Calculated properties

LuBiB2O6 (space group R-3, No. 148) by hybrid DFT (HSE06) → computed energy band gap 5.28 eV
Bi2I4O13 (space group P212121, No. 19) by hybrid DFT (HSE06) → computed energy band gap 4.29 eV